Computed values

## YAuPb (F-43m), (110) surface, 14.3 Å film
revPBE results
E_vac − EF: 3.6 eV

## ZnSe, (110) film, about 10 Å thick
HSE06@PBE results
ionization potential: 6.3 eV

## GeSi11 (Cm), Mg substituting for Si (site 3 of 11), 1 in 33
PBEsol results
cell parameter a: 14.42 Å
lattice parameter b: 3.850 Å
c-axis length: 9.253 Å
mean dopant–neighbour distance over the 4 closest atoms: 2.556 Å
relative change in volume per atom: 1.440 %

## RuBr₃ (P6₃/mcm), neutral Ruᵢ, under +1.2% of biaxial strain in the (0001) plane, 24-atom cell, Br-rich
r2SCAN+rVV10 results
remark: doubtful: it includes the strain energy of another functional's geometry
formation energy: 3.6 eV

## YPb₂VO₆ (Amm2), (010)-oriented surface, 9.3 Å film
PBEsol results
average nearest-neighbour interatomic distance: 1.970 Å
film thickness t from the outermost nuclear positions: 8.469 Å
separation of the closest pair of atoms: 1.633 Å

## Ag, (0001) film, about 12 Å thick
BLYP results
E_vac − EF: 4.1 eV

## In₃Ga₂P₂As₃ (R3m), neutral V_{Ga} (next to 1 As and 3 P), 30-atom cell, from the pure elements
MACE-MPA-0 (machine-learned potential) results
formation energy: 2.5 eV

## Sc₂InAlN₄ (Pmmm)
PBE results
mean atomic volume: 11 Å^3/atom

## SbNbTe₄ (P2/m), Mo_{Nb}, 1 in 4
PBE results
remark: doubtful: it includes the strain energy of another functional's geometry
substitution energy: 1.2 eV

## HfTi₂VO₈ (Cm)
r2SCAN results
mean atomic volume: 12 Å^3/atom

## Zn2Hg2S3Se (Pmm2)
PBE results
ρ_calc: 6.061 g/cc
average nearest-neighbour interatomic distance: 2.448 Å
cell parameter a: 4.077 Å
lattice parameter b: 8.104 Å
c-axis length: 5.862 Å
mean interatomic distance between zinc and its 4 nearest neighbouring atoms: 2.411 Å

## Mg₂Cl₃Br (P3m1), neutral V_{Cl} (site 2 of 3), 24-atom cell
PBE+D3 results
remark: doubtful
total magnetization of the cell: 0.125 μ_B
largest single-site spin moment (m_max): 0.044 μ_B